Calculated properties

| Compound | Space group | System | Functional | Remark | Result |
|---|---|---|---|---|---|
| amorphous In-Ga-Zn oxide (In:Ga:Zn = 1:2:1) | - | O atom (bonded to 1 In and 2 Ga; 3.33 Å from the defect) at an O vacancy holding one H (charge -1; as H on metal; the missing O was bonded to 1 In, 1 Ga and 1 Zn; nearest metals Ga at 1.6 Å, Zn at 1.7 Å, In at 2.5 Å, Zn at 3.2 Å and Ga at 3.2 Å) | HSE06 on r²SCAN geometries | such values missed their lab check; a learned potential made the glass; metals trap two of the electrons, and in HSE06 such forms are almost never as stable as charge +1 | nuclear quadrupole coupling constant C_Q of ¹⁷O 6.29 MHz |
| Hf0.5Zr0.5O2:Tb (Pca2₁, 18.8% cation-site substitution, 4.69% of O sites vacant for charge balance) | - | zero stress, single Hf13Zr13Tb6O61 SQS, homogeneous polarization switching via Pbcm, O ions crossing the cation planes | r²SCAN+rVV10 | the polar phase is strongly distorted; a more distorted form of the stress-free polar phase is lower | mean anion travel with respect to the cation sublattice 0.816 Å; average dynamical charge per anion along the switching path -1.99 e |
| OH-terminated amorphous SiO2 (4.1 OH nm⁻²) | - | reaction (O)2AlCl* + H2O → (O)2Al(OH)* + HCl (co-reactant's ligand exchange; following O-H* + AlCl3 → O-AlCl2* + HCl and then O-H* + O-AlCl2* → (O)2AlCl* + HCl; the grafted Al is bonded to two O and one OH of the surface), simulation cell of area 1.45 nm² | r²SCAN+rVV10 | one patch of a glass that a learned potential made | Δμ_⊥ per cell after the step vs. the surface before it (positive outward, any gas product removed) 0.31 e Å |
| tetragonal (P42/nmc) ZrO2 with V on 3.12% of the cation sites and N on 1.56% of the anion sites | - | stress-free, one quasi-random Zr31VO63N cell | r²SCAN+rVV10 | - | Bader charge of V (average) 2.21 e; Bader charge of Zr (average) 2.70 e; Bader charge of O (average) -1.34 e; Bader charge of N (average) -1.35 e |
| Ta_Hf paired with N_O at the 180° ferroelectric domain wall on (100) in Pca2₁-HfO2 | - | tetragonal mode flipped across the wall, polar layers aligned, charge state 0, fractional positions (0, 0, 0) and (0.25, -0.25, 0.25) in the non-polar parent cell, O site of coordination 3, 1 defect per 51 Å² of wall, O passing through the cation plane as the wall moves | LDA on r²SCAN+rVV10 geometries | not checked against measurements; the wall slides freely from some places | overall migration barrier of the domain wall past the defect in the easier direction 0.317 eV; overall activation energy for the domain wall to cross the defect, harder direction 0.341 eV |
| boron nitride (BN) | F-43m | recoil event initiated on the boron sublattice, PKA bonded to 4 N, 184-atom supercell, 0 K, recoil along [0.27 -0.77 1], 48° from the direction to a bonded neighbor, impact parameter 0.6 Å relative to the B atom 2.5 Å ahead | r²SCAN molecular dynamics | - | largest single-atom E_kin excluding the struck atom, following a recoil of 29.7 eV 3.2 eV; largest single-atom E_kin excluding the struck atom, following a recoil of 32.6 eV 3.9 eV; largest single-atom E_kin excluding the struck atom, following a recoil of 35.7 eV 4.5 eV; largest single-atom E_kin excluding the struck atom, following a recoil of 42.8 eV 6.1 eV; largest single-atom E_kin excluding the struck atom, following a recoil of 51.4 eV 8.1 eV; largest single-atom E_kin excluding the struck atom, following a recoil of 61.6 eV 10.3 eV |
| crystalline AlSb (F-43m) containing 6.25 Si_Sb impurities per hundred Sb sites (1.1×10²¹ cm⁻³) | - | neutral dopant repeated periodically, cell clamped at the dopant-free r2SCAN+rVV10 lattice, SO coupling ignored | LAK on r²SCAN geometries | not checked against measurements | doped-to-undoped band velocity ratio at the Fermi surface, corrected for supercell band folding 0.99; fraction of spectral weight remaining in the unfolded band at the Fermi surface (FS) 97 %; Si character of the band at the Fermi surface 4.5 %; replaced-atom character of the undoped band at the Fermi surface 5.3 % |
| clean InP(110) surface | - | C atom (in C6H18N3Sn; bonded to 3 H and N; C-N 1.48 Å; one of 2 alike) of reacted Sn(NMe2)4 (split into C6H18N3Sn (on In) and C2H6N (on P)), adsorbed at a surface density of 0.68 × 10¹⁴ per cm² | r²SCAN ΔSCF on r²SCAN+rVV10 geometries | its lab check passed, but had no case like this; other products may be lower | C 1s binding energy (referenced to the vacuum level of the adsorbate-free surface, calibrated to one measured line) 290.31 eV |